Computed values

| compound | space group | functional | orbital moments (spins along c, Ni) [μB] | orbital moments (spins along a, Ni) [μB] |
|---|---|---|---|---|
| Ni2Cu | P-3m1 | r2SCAN+SOC | 0.049 | 0.050 |